Simulation summary

## monoclinic V5O12 (space group P2_1/c)
r2SCAN+U results
shear modulus: 34 GPa
Young's modulus: 83 GPa

## tetragonal Ta3Mo2C3 (space group I4/mmm), non-spin-polarized
r²SCAN results
energy of formation: -0.56 eV per atom

## triclinic Cu2Cr3F21 (space group P-1)
r2SCAN+U+rVV10 results
shear modulus: 9 GPa
Young's modulus: 23 GPa

## trigonal Sb3Te7 (space group P-3m1)
r2SCAN+rVV10 results
density: 6.37 g/cm³
energy above competing phases: 14 meV/atom
cohesive energy: 2.67 eV/atom

## Ni3CuGeSi3 (space group Pm)
r2SCAN+rVV10 results
net moment: 0.00 μB per atom

## orthorhombic CuIn2O4 (space group Imma)
r2SCAN+U results
shear modulus: 46 GPa
Young's modulus: 125 GPa

## rhombohedral ZnAlSbSe (space group R3m)
HSE results
calculated band gap: 0.99 eV

## Hg2TeI2 (space group I-42d)
r2SCAN+rVV10 results
volume: 39.0 Å³ per atom

## MgCdZnO3 (space group P61)
r²SCAN results
density: 5.28 g/cm³
energy above competing phases: 72 meV/atom
cohesive energy: 4.01 eV/atom

## Ge2TeSe (space group R-3m)
G₀W₀@HSE06 with spin-orbit coupling results
inversion energy by G0W0 (negative if inverted): 0.37 eV
margin of the class by G0W0: 0.37 eV
lasting inversion energy by G0W0: 0.37 eV

## CsSrSb (space group P4/nmm)
HSE results
calculated band gap: 1.97 eV

## triclinic BiCuVO6 (space group P-1)
r2SCAN+rVV10 results
density: 5.64 g/cm³
energy above competing phases: 103 meV/atom
cohesive energy: 4.73 eV/atom

## La5Mo2O12 (space group C2)
r2SCAN+U results
remark: not an altermagnet
spin polarisation of a current along its best direction: 0.00 %
largest altermagnetic splitting: 0.00 eV
mean altermagnetic splitting: 0.000 eV

## zinc-blende indium monobismuthide
r²SCAN results
net moment: 0.00 μB per atom

## hexagonal NbMn2AlC2 (space group P6_3/mmc)
GGA-PBEsol results
largest atomic moment: 1.30 μB
magnetisation: 0.00 T
size of the spin polarisation at Fermi level: 0.00 %
lead of parallel spins over the best other order: -45 meV per magnetic atom

## MnGeSi2N5 (space group Cm)
r²SCAN results
density: 4.02 g/cm³
energy above competing phases: 217 meV/atom
cohesive energy: 5.12 eV/atom

## tetragonal LaNiInRuO6 (space group P4/nmm)
r2SCAN+U results
density: 7.04 g/cm³
energy above competing phases: 302 meV/atom
states at Fermi level: 0.09 per eV per atom

## monoclinic SrCa4Si2 (space group C2/c)
r²SCAN results
energy of formation: -0.38 eV per atom

## CaTlInSb2 (space group R-3m)
r2SCAN+rVV10 results
net moment: 0.00 μB per atom

## rhombohedral In27As24S4 (space group R3)
r2SCAN+rVV10 results
energy of formation: -0.39 eV per atom

## orthorhombic Sm2MoMn3Ge4 (space group C222)
r²SCAN results
density: 7.58 g/cm³
energy above competing phases: 25 meV/atom
states at Fermi level: 0.51 per eV per atom

## monoclinic InRhVO6 (space group P2_1)
r²SCAN results
remark: the magnetic order is undecided
net moment: 0.11 μB per atom

## orthorhombic barium monoselenide (space group Cmcm)
r2SCAN+rVV10 results
calculated band gap: 1.77 eV
experiment: BaSe (Fm-3m): band gap = 3.7 eV

## FePdAl2 (space group Fm-3m)
DFT-LDA results
remark: the magnetic order is undecided
largest atomic moment: 0.30 μB
magnetisation: 0.00 T
size of the spin polarisation at Fermi level: 0.00 %
lead of parallel spins over the best other order: -1 meV per magnetic atom